DFT results

trigonal CsTh2P3 (cesium thorium phosphide) (#164), (0001) slab by DFT-r2SCAN => surface energy σ 0.40 J/m2